compound & space group & system & functional & remark & result \\
\hline
amorphous ZrF4 & - & ligand transfer F* + Hhfac → hfac* + HF, which hands hfac to a top Zr atom (originally bonded to 6 F), 1.39 nm² cell & HSE06-D3(BJ)//r2SCAN+rVV10 & not checked against measurements; one site of one small amorphous model & reactant adsorption energy before reaction (negative means binding) -1.00 eV; reaction energy from the separated reactants to the adsorbed products, before desorption -0.44 eV; ΔE (separated reactants → separated products, most stable surface structure found) -0.26 eV \\
transition state of the gas-phase abstraction Ru(CH2CHCHCH2)(PhEt) + Br → Ru(cyclo[C(CHCH3)CHCHCHCHCH])(CH2CHCHCH2) + HBr & - & doublet path; PhEt: ethylbenzene & ωB97X-D3(BJ) & - & C···H separation in the bond undergoing cleavage 1.56 Å; C-H Mayer bond order (breaking bond) 0.30; Br-H distance (forming bond) 1.58 Å; Br–H Mayer bond order (forming bond) 0.67 \\
amorphous SrTiO$_3$ network & - & reaction Sr-O + NH3 → Sr-NH2 + H-O of one molecule with one Sr-O bond, at one 2.54 Å bond picked for a low transition state, with the attacked Sr bonded to 6 O, and the leaving O to 1 Ti and 3 Sr at angles of 98°, 109° and 133° to the bond, before the molecule comes & r2SCAN+rVV10 & a learned potential made the glass & Bader charge on Sr at the site of attack 1.62 e; net Bader charge on the departing O -1.29 e \\
4H-SiC & P63mc & Mg on Si's site next to a vacancy of Si, on the quasi-cubic site of Si and the quasi-cubic site of Si, net spin 0 μB at charge 0 and 1 μB at charge -1, in a metastable form at charge 0 & DFT (r2SCAN) & the same atoms are lower as another defect; may be a broken-symmetry spin state; from an extrapolated curve; such barriers missed their lab check, and real ones can be far lower & classical hole capture barrier at charge -1 from the configuration coordinate diagram 0.11 eV \\
N(CH$_3$)$_2$(ads) → CH$_3$NCH$_2$(ads) + H(ads) on Mo$_3$Si(110) (Si termination, Si precoverage 11.8 nm⁻²) & - & A = 1.35 nm² & RPBE//rev-vdW-DF2 & the surface itself rearranges; the barrier may be too low, as DFT didn't follow the whole path & energy barrier for the surface reaction from the adsorbed initial state 1.63 eV; E$_{TS}$ − E(separately adsorbed products) 1.25 eV \\
zircon-type hafnium orthosilicate & - & nearest-neighbor Y$_{Hf}$–V$_{O}$ pair, ground-state configuration in each charge state & DFT (r2SCAN) & not checked against measurements & ΔV$_{rel}$ (q = +1, E$_F$ = E$_V$) 7.9 Å^3; relaxation volume at charge +1, Fermi level at the bottom of the conduction band 11.9 Å^3; rate of change of the formation energy with equibiaxial tensile strain in (001), charge +1, Fermi level at the top of the valence band -128 meV/%; rate of change of the formation energy with uniaxial-stress tensile strain along [100], q = +1, Fermi energy at the valence band edge, lowest value over orientations -110 meV/%; formation energy change per unit tensile strain under [100] uniaxial stress, highest value over orientations, q = +1, E$_F$ at the valence band maximum -12 meV/% \\
boron nitride & F-43m & B-site vanadium, charge -1, spin 3/2, about C3v symmetry, nucleus: V with 4 N at 1.85 to 1.86 Å, part of the defect and with the most spin & r2SCAN on HSE06 geometries & transition-metal guests' couplings missed their lab check; the orbital term is left out, and may be large & b(⁵¹V) (A$_∥$ = a + 2b) 14.5 MHz \\
Al$_8$SbAs$_7$ & F-43m & point defect Zr$_{Al}$, ordered alloy, 16e site, 4 As neighbours at a mean 2.48 Å & r2SCAN with HSE06 band edges + a polaron self-interaction correction & this method missed its lab check on levels & ZPL (h⁺ capture at q = 0) 1.14 eV; Franck–Condon shift for hole capture at charge 0 0.10 eV; 300 K emission peak width (FWHM) for capture of a VBM hole by the 0 charge state 0.17 eV \\
AlSc & Pm-3m & V_Sc–He complex & PBEsol on rescaled r2SCAN geometries & not checked against measurements & log10 of the vacancy concentration per host atom required to trap 50% of the He at 100 °C -23.4; log10 of the vacancy concentration per host atom required to trap 50% of the He at 400 °C -13.0; log10 of the vacancy concentration per host atom required to trap 50% of the He at 800 °C -8.2 \\
initially unpassivated niobium (110) surface with oxygen adsorbed to an areal density of 19.6 atoms/nm² & - & removal of one surface atom as NbO2(g), cell area 0.92 nm² & rev-vdW-DF2//r2SCAN+rVV10 & not checked against measurements; a rebuilt layer, which a real surface needn't reach; an upper bound & removal energy at the easiest site found, with any ligands taken from the surface 9.52 eV \\
single Ge adatom on bare CoSi2(111), ending in a Si-Co-Si trilayer & - & - & r2SCAN+rVV10 & not checked against measurements & E$_{ads}$ (vs. isolated atom, negative = bound) -4.778 eV \\
V at the Σ3 (111)[1-10] symmetric tilt grain boundary in fcc Cu & - & one solute atom per 0.66 nm² & DFT (r2SCAN) & not checked against measurements & FS segregation energy with the solute in its most stable site on either fracture surface, substitutional site in bulk Cu as zero (negative = bound) 0.00 eV \\